Calculated properties

Task: estimate the PBEsol on rescaled RPBE geometries result for Br<sub>i</sub> in Co [No. 225] (FM, another low-lying configuration, Br replaces one Co and ejects it, 9-fold Co coordination of Br, host Co off-lattice, 0.48 Å from the nearest perfect-lattice Co site) (remark: not checked against measurements; the small cell strains the interstitial, raising its energy).
Answer: ΔE above RPBE's most stable configuration (Br with 6 nearest-neighbour Co, host Co off its lattice sites), no ZPE 0.17 eV